Calculated properties

- hexagonal ZrB2 (zirconium diboride) (P6/mmm), added Mg atom, having taken the site of one B, which it pushed off: r2SCAN μ(Mg) 0 Bohr magnetons, defect relaxation volume 26.1 Å³, shortest magnesium-boron distance 2.08 Å, shortest magnesium-zirconium distance 2.64 Å
- low-cristobalite SiO2(101) carrying 4.9 single silanol (≡Si–OH) sites per nm², etch step (*O)3Si(CH3) + Cl(g) → (*O)3Si(CH2•) + HCl(g) (Cl• taking H), 1.63 nm² cell: HSE06-D3(BJ)//r²SCAN+rVV10 (remark: this method missed its lab check on barriers; semilocal DFT tends to lower or remove radicals' barriers; without the halogen atom's spin-orbit coupling) energy of the transition state with respect to the infinitely separated reactants -0.23 eV
- hexagonal HfB2 (hafnium diboride) (P6/mmm), dissolved Mg, rich limits set by the pure elements or spontaneous vacancies, ignoring other compounds: optB86b-vdW on r²SCAN geometries (remark: the same calculation in r2SCAN missed its lab check; may not be converged with the cell's size; this route is in doubt) Q (V_Hf mechanism, equilibrium, Hf-rich, from the most stable site) 10.78 eV, activation energy for Hf-vacancy-mediated diffusion at equilibrium under B-rich conditions, referenced to the most stable site 7.66 eV
- aqueous cleavage of the Si-C bond of the corner unit SiH-CH2 of the Si4(CH2)6 cage, H-terminated at its other corners (cluster model of SiC), by OH⁻, 3 further explicit waters, etchant at 1 mol/L, an alternative to the lowest path found, direct path with no adduct: r²SCAN-D4/SMD//B3LYP-D4 (remark: this method missed its lab check) Gibbs free energy barrier at 25 °C (largest rise from the reactants or any preceding minimum) 136.4 kJ/mol
- baddeleyite (zirconia), Pb substituting for Zr (PbZr), net spin 0 μB at charge 0 and 1 μB at charge -1: DD-r²SCAN (remark: one charge is never the lowest (negative U); the host also self-traps holes; such values missed their lab check) Eem^vert (h⁺ capture, initial q = -1) 2.45 eV, vertical absorption energy for exciting a valence band electron to the defect at charge 0 4.82 eV
- the reactant complex of the gas-phase protolysis Cu(dmap)2 + (CH3)2NNH2 → Cu(CH3N(CH3)NH)(dmap) + Hdmap, doublet; Hdmap: 1-dimethylamino-2-propanol, dmap: 1-dimethylamino-2-propoxide: PBE0-D3(BJ)//ωB97X-D3(BJ) (remark: not checked against measurements) enthalpy at 298 K with respect to the infinitely separated reactants -45.9 kJ/mol
- clean (2 × 1) Si(001) surface, band of the wag of AsH2 bonded to Si (mixed with the antisymmetric Si-C stretch of CH bonded to three Si; skeletal bend at CH bonded to three Si; one mode per cell) at the reacting site after the step AsH3(g) → AsH2* + H* (at the two atoms of one dimer (bare Si and bare C)), 2.4 nm² cell: PBEsol (remark: the product may have lower forms; less sure, as it couples to atoms that were held) harmonic frequency ω 557 1/cm
- substitutional Y on the Ti site in amorphous TiB2, mean over sites: r2SCAN (remark: a learned potential made the glass) QB(Y) 1.52 e, V_Bader(Y) 12.8 Å³, Y magmom 0 Bohr magnetons, shortest interatomic distance from Y 2.42 Å
- alpha-Al2O3 (R-3c), Ga on Al's site next to interstitial Cu, charge +2, spin 1/2, about C1 symmetry, nucleus: Ga with 6 O at 1.86 to 2.17 Å, part of the defect, 3.76 Å from the atom with the most spin: DD-PBE0 on HSE06 geometries ⁶⁹Ga quadrupole coupling constant 15.6 MHz, net spin within the atom's Voronoi cell 0.002 electrons
- scission of surface-bound Mo(PF3)6 into surface-bound Mo(PF3)5 and PF3 on Mo(110) predosed with H to 4.6 atoms/nm², 1.75 nm² cell: harmonic transition-state theory on optB88-vdW//rev-vdW-DF2 (remark: the same calculation in rev-vdW-DF2 missed its lab check on clean surfaces' barriers; any barrier to entering the layer is left out; only an estimate, as no saddle converged; may be too fast, as any rise to the separated fragments isn't counted) log10(reaction probability per collision from the gas) at 300 °C, site blocking by the layer ignored -0.3
- AlN (aluminum nitride), Fe substituting for Al (FeAl), charge -1, spin 2, about Cs symmetry, nucleus: Al with 4 N at 1.84 to 1.91 Å, 3.09 Å from the atom with the most spin: DD-PBE0 on HSE06 geometries (remark: the isotropic part lacks core polarization) ²⁷Al Fermi contact coupling A_iso 2.08 MHz, ²⁷Al dipolar hyperfine coupling b (A∥ = a_iso + 2b) 0.63 MHz
- cubic Y2O3 (Ia-3), Ge on Y's site next to Hf on Y's site, charge 0, on the Y site with 6 O at 2.28 Å and the Y site with 6 O at 2.25 to 2.33 Å, atom: Ge with 3 O at 2.00 to 2.05 Å, part of the defect: r2SCAN QTAIM atomic charge of Ge in the ground state 1.28 e
- beta-gallium oxide (C2/m), complex of a H interstitial and Li substituting for Ga (H_i–Li_Ga), charge 0, at a 4-fold site of Ga, C1 symmetry: HSE06 at r²SCAN's lattice d(H–O) at the defect 0.965 Å, d(H···O) from the defect H to the closest acceptor it faces 2.281 Å, defect bond length d_Li-O (shortest) 1.793 Å
- amorphous indium zinc oxide with an atomic In:Zn ratio of 2:1, O atom (neighbours Zn at 1.91 Å (which has 4 O), In at 2.09 Å (6 O), In at 2.18 Å (6 O), In at 2.64 Å (5 O)), defect-free, quenched sample 6, 1 eV broadening, energy scale calibrated to ZnO's measured peak: r²SCAN with half a core hole (remark: such values missed their lab check; a learned potential made the glass) onset energy of the oxygen K-edge NEXAFS spectrum at the 0.25 Mb level 531.59 eV, spectral centroid Ec of the oxygen K-edge absorption in the range 528 to 548 eV 538.20 eV, oxygen K-edge absorption peak energy (1st of 2 peaks) 534.6 eV, O K-edge XAS peak position (peak 2 of 2) 538.9 eV
- regular Si-Si bond with added NH near the interface of Si4O5N2 on Si(001), 0.1 Å into the amorphous Si4O5N2 from interface 2: HSE06 (remark: one site in one model; a lower state of another sort isn't counted; a lower structure may be missing; the passivant doesn't stay bonded at the defect; the defect moves or rebonds away from this site; not checked against measurements) Eb (positive if bound) relative to an isolated NH radical at fixed charge 0 4.70 eV, binding energy of NH (positive for bound) referenced to the free NH radical, EF at the valence-band maximum of Si 4.70 eV, passivation energy relative to a free NH radical (positive for binding), mid-gap Fermi level in Si 4.70 eV, NH binding energy vs. the free radical, positive when bound, EF at the Si CBM 4.70 eV
- a-InGaZnO4 at a low density of 4.75 g/cm³, O atom (of those within 4 Å) whose 1s level changes most at an O vacancy holding two H (charge 0): HSE06 ΔSCF on r²SCAN geometries (remark: not checked against measurements; a learned potential made the glass; some sites include a lasting rearrangement of the glass) O 1s ⟨ΔEb⟩ over 10 sites (zero at the mean O binding energy of the film without defects) -0.12 eV, shift in O 1s core-electron binding energy (ΔCEBE) from the O average of the film without defects, minimum of 10 sites -0.89 eV, shift in O 1s core-electron binding energy (ΔCEBE) from the O average of the film without defects, maximum of 10 sites 0.63 eV, O 1s binding energy shift scatter (1σ, 10 sites) 0.43 eV